Simulation summary

r2SCAN+rVV10 run on rhombohedral BiSb2Sn2 (space group R-3m) finished: ε″ (interband, 0.5 eV) = 210, ε″ (interband, 0.75 eV) = 152, ε″ (interband, 1 eV) = 74, ε″ (interband, 1.25 eV) = 43, ε″ (interband, 1.5 eV) = 29, ε″ (interband, 2 eV) = 11
r2SCAN+U run on orthorhombic FeO6Ru3 (space group Cmmm) finished: ε″ (interband, 0.5 eV) = 19, ε″ (interband, 0.75 eV) = 22, ε″ (interband, 1 eV) = 16, ε″ (interband, 1.25 eV) = 13, ε″ (interband, 1.5 eV) = 12, ε″ (interband, 2 eV) = 4.6
r²SCAN run on tetragonal Co3Fe2 (space group I4/mmm) finished: ε″ (interband, 0.5 eV) = 24, ε″ (interband, 0.75 eV) = 16, ε″ (interband, 1 eV) = 24, ε″ (interband, 1.25 eV) = 21, ε″ (interband, 1.5 eV) = 15, ε″ (interband, 2 eV) = 15
r²SCAN run on hexagonal AuCa2P3Zn2 (space group P6_3/mmc) finished: ε″ (interband, 3 eV) = 16, ε″ (interband, 5 eV) = 9.5
r²SCAN run on tetragonal F4KSr (space group I4_1/amd) finished: ε″ (interband, 3 eV) = 0.00, ε″ (interband, 5 eV) = 0.00
r²SCAN run on orthorhombic B6Ba3Rh8 (space group Fmmm) finished: ε″ (interband, 3 eV) = 12, ε″ (interband, 5 eV) = 7.7
r²SCAN run on tetragonal CuPt3Si4Zr2 (space group P-4m2) finished: ε″ (interband, 3 eV) = 16, ε″ (interband, 5 eV) = 8.9
r²SCAN run on hexagonal C2CuHf4Sn (space group P-6m2) finished: ε″ (interband, 3 eV) = 13, ε″ (interband, 5 eV) = 10
r²SCAN run on Sc2Zn7 (space group Cmcm) finished: ε″ (interband, 3 eV) = 12, ε″ (interband, 5 eV) = 10
r²SCAN run on orthorhombic GaNiTm (space group Pnma) finished: ε″ (interband, 3 eV) = 12, ε″ (interband, 5 eV) = 7.4
r²SCAN run on monoclinic Ga4Ru2Y3 (space group C2/m) finished: ε″ (interband, 0.5 eV) = 70, ε″ (interband, 0.75 eV) = 52, ε″ (interband, 1 eV) = 41, ε″ (interband, 1.25 eV) = 29, ε″ (interband, 1.5 eV) = 22, ε″ (interband, 2 eV) = 17
r²SCAN run on orthorhombic Ni5Si2Zr (space group Immm) finished: ε″ (interband, 3 eV) = 11, ε″ (interband, 5 eV) = 8.5
r²SCAN run on orthorhombic Au8Cu2Zn3 (space group Cmmm) finished: ε″ (interband, 0.5 eV) = 87, ε″ (interband, 0.75 eV) = 52, ε″ (interband, 1 eV) = 37, ε″ (interband, 1.25 eV) = 24, ε″ (interband, 1.5 eV) = 16, ε″ (interband, 2 eV) = 9.3
r2SCAN+rVV10 run on CsCl-type PuTe finished: ε″ (interband, 0.5 eV) = 8.3, ε″ (interband, 0.75 eV) = 16, ε″ (interband, 1 eV) = 14, ε″ (interband, 1.25 eV) = 13, ε″ (interband, 1.5 eV) = 8.5, ε″ (interband, 2 eV) = 5.7
r²SCAN run on Sc4FeCo (space group P4/mmm) finished: ε″ (interband, 3 eV) = 11, ε″ (interband, 5 eV) = 7.1
r²SCAN run on tetragonal As2EuNi2 (space group I4/mmm) finished: ε″ (interband, 3 eV) = 7.0, ε″ (interband, 5 eV) = 7.8